Computed values

## SnSi3 (R3m), neutral Si vacancy (next to 3 Si and 1 Sn), 28-atom cell
AM05 results
calculated E_gap (HOMO-LUMO): 0.000 eV

## TaNbC2 (R-3m), neutral Nb-on-Ta antisite, 28-atom cell
PBEsol results
average nearest-neighbor outward relaxation at the defect site: 0.016 Å
maximum atomic displacement in the host lattice: 0.017 Å

## HfSSe (No. 156), two-dimensional (2D) nanosheet, 3-layer
MS2 results
remark: doubtful: it includes the strain energy of another functional's geometry
cleavage energy Ecl: 0.0 J/m²

## zinc-blende Si0.5Ge0.5(110) surface, H-capped slab of thickness 9.8 Å
PBEsol results
centre-to-centre vertical distance between the film's highest and lowest atoms other than hydrogen: 7.775 Å
shortest distance between non-H atoms: 2.382 Å

## layered alpha-AlLiO2(11-20) surface, 8.4 Å thick layer
PET-OMAD-S (machine-learned potential) results
surface energy σ: 2.2 J/m²

## H2CrO2 (No. 36)
r²SCAN results
remark: not the ground state
highest spin magnetic moment among all atomic sites: 3.036 μ_B

## KAg3Se2 (C2/m), (110) surface, 12.7 Å film
SCAN results
remark: doubtful: it includes the strain energy of another functional's geometry
surface energy σ: 0.3 J/m²

## Sr-Al compound SrAl4 (No. 139)
PBE+D3(BJ) results
remark: doubtful: it includes the strain energy of another functional's geometry
formation enthalpy: -0.2 eV per atom

## InGaBi2 (P42/nmc), (001) surface, 19.7 Å film
rSCAN results
work function Φ: 4.6 eV

## zirconium tungsten telluride ZrWTe8 (No. 89), (100) face, 19.8 Å thick layer
PBE results
work function Φ: 4.8 eV

## PbSi5C6 (P3m1)
PBE results
unit-cell edge length a: 3.197 Å
c: 15.87 Å

## indium aluminum gallium arsenide In4AlGaAs6 (No. 8)
r²SCAN results
calculated largest spacing between adjacent energy levels near the Fermi level: 0.504 eV
calculated E_gap (HOMO-LUMO): 0.504 eV

## InTlPt10AsP (No. 25)
PET-OMat-S (machine-learned potential) results
bulk modulus: 184 GPa

## wurtzite GaP(11-20) surface (No. 186), 5.8 Å thick layer
PBE results
electron affinity χ: 4.5 eV
experiment: GaP (F-43m): electron affinity = 4 eV (300 K)

## SiO2 (No. 33), Sb at the Si position (Sb_{Si}), 12.5% Sb-doped
HSE06@PBE results
calculated largest spacing between adjacent energy levels near the Fermi level: 3.404 eV
calculated E_gap (HOMO-LUMO): 1.908 eV
total spin moment ms of the cell: 1 μ_B
highest spin magnetic moment among all atomic sites: 0.196 μ_B
experiment: undoped SiO2 (amorphous, fused silica): band gap = 9.0 eV (298 K)

## manganese arsenide MnAs (No. 62), (100) face, 8.1 Å thick layer
PBEsol results
surface energy σ: 2.1 J/m²

## antiperovskite InSc3C
r²SCAN results
volume per atom: 19 A^3/atom

## gallium aluminum arsenide GaAl2As3 (No. 156), neutral native Al interstitial (Al_{i}), supercell of 36 atoms
PBE results
maximum atomic displacement in the host lattice: 0.159 Å

## Zr-Ir compound Zr2Ir (No. 140)
r²SCAN results
electronic DOS in a window of about ±0.4 eV centered on the Fermi energy: 0.976 states/eV per atom

## Ta3NbC3 (R3m)
MS2 results
electronic DOS in a window of about ±0.4 eV centered on the Fermi energy: 0.308 states/eV per atom

## ordered Sc0.5In0.5N (No. 59)
PET-OMAD-S (machine-learned potential) results
volume per atom: 12 A^3/atom

## Mn-Fe compound Mn2Fe3 (No. 69)
PET-OMat-S (machine-learned potential) results
volume per atom: 11 A^3/atom

## WSSe (No. 160), two-dimensional (2D) nanosheet, 1L
optB86b-vdW results
remark: doubtful
electron affinity χ: 4.2 eV

## HgPSe3 (No. 15), two-dimensional (2D) nanosheet, 1L
PET-MAD-S 1.6 (machine-learned potential) results
remark: doubtful: it includes the strain energy of another functional's geometry
formation enthalpy: -0.2 eV per atom